Compound & System & Method & Remark & Principal ³⁵Cl hyperfine value (smallest in size) [MHz] & Principal ³⁵Cl hyperfine value (middle in size) [MHz] & Principal ³⁵Cl hyperfine value (largest in size) [MHz] \\
\hline
4H-SiC & boron on the silicon site adjacent to chlorine on the carbon site, 4H polytype, charge -1, spin 1/2, on the hexagonal site of C and the quasi-cubic site of Si, about C1 symmetry, nucleus: Cl with 2 Si at 2.14 to 2.44 Å and 1 B at 2.31 Å, part of the defect, 2.44 Å from the atom with the most spin & HSE06 hybrid DFT & the isotropic part lacks core polarization; in a test radical the isotropic part was over 25% off the all-electron value & 40.1 & 40.2 & 49.0 \\